Calculations on the (112̄3) surface plane of rhombohedral La₃Ag (space group R3̄c) with r²SCAN+rVV10 yield a work function φ of 3.03 eV.